r²SCAN predicts that NaCaAt3 (space group R3c) has a calculated direct gap E_g^dir of 3.45 eV.
r²SCAN+rVV10 gives Y4BiMgSe4 (space group I4/m) a modulus of elasticity in shear of 39 GPa and a modulus of elasticity of 100 GPa.
r²SCANh predicts that Cu3Au3Nb2Se8 (space group R3m) has a cell volume per atom of 25.3 Å3/atom.
r²SCAN+rVV10 gives GeSbTe (space group P-3m1) a ratio of the second-largest to the largest principal plasma energy of 1, a total solar absorptance of a smooth, flat surface of 41 %, a luminous transmittance in daylight (10 nm film) of 12 %, a negative of the ratio of the real to the imaginary part of the permittivity at 633 nm of 0.00, a reflectance at 633 nm of 60 % and a ΔR between polarizations at 633 nm of 9 points.
r²SCAN+U gives HfV2O6 (space group C2/m) a bulk modulus K of 77 GPa.
r²SCAN predicts that a (103)-oriented surface of HgGa2SiAs4 (space group I-4) has a surface energy per unit area of 0.61 J/m2.
r²SCAN predicts that Ag2ZnSiTe4 (space group Pc) has a total magnetic moment per atom of 0.00 μ_B/atom.
r²SCAN predicts that NaAlSi3As2 (space group R3m) has a total magnetic moment per atom of 0.00 μ_B/atom.
r²SCAN predicts that Ca2SnO4 (space group Pmc2_1) has a modulus of elasticity in shear of 63 GPa and a modulus of elasticity of 163 GPa.
r²SCAN+rVV10 predicts that RaZrSe3 (space group P6_3/mmc) has a total magnetic moment per atom of 0.00 μ_B/atom.
r²SCAN gives Ti3Si (space group P6_3/mmc) an energy width of the hyperbolic regime of 0.00 eV, a metric chroma (C*) of 5, a CIELAB lightness of 80, an a* of -2, a b* of 4 and a lowest of the three principal plasma energies of 2.50 eV.
HSE06+D3 gives MgMo2(OH)Te4Cl (space group P3m1) a calculated energy band gap of 0.81 eV.
r²SCAN gives Cs4Cu2BiP (space group Amm2) an E_f of -0.37 eV/atom.
r²SCAN's bands fitted to HSE06's (with spin-orbit coupling) predicts that Hg3ZnS4 (space group I-42m) (temperature: 600, bands: hse06, carriers: holes, doping: 19) has a band gap used in the calculation (HSE06 with spin-orbit coupling) of 1.03 eV.
In experiments on GeTe (amorphous), the optical gap is 0.7 eV (amorphous). HSE predicts that GeTe (space group P63mc) has a calculated energy band gap of 0.00 eV.
at 0 K, r²SCAN predicts that Na2MgCdP2 (space group P3m1) has a max. clamped EO coefficient r_ij of 4.07 pm/V, a clamped (n³r)_max of 97.4 pm/V and a maximum ratio of clamped n³r to the dielectric constant in the field direction of 5.57 pm/V.